Simulation summary

| formula | space group | method | calculated bandgap [eV] |
|---|---|---|---|
| silver orthovanadate | I-42m, no. 121 | DD-r²SCANH with spin-orbit coupling | 2.49 |